Calculations on a near-interfacial V_Ge center in an Al2O3-on-Ge(001) stack (in Ge, d = 4.7 Å from interface 1 (top Ge(001) face/Al2O3), site CN = 4 (Ge)) with HISS (remark: one site in one model; one charge is only metastable; not converged with the cell's size; the same calculation in HSE06 missed its lab check) yield a Fermi energy relative to the Ge VBM at which charge states +1 and 0 are equally stable of -0.09 eV.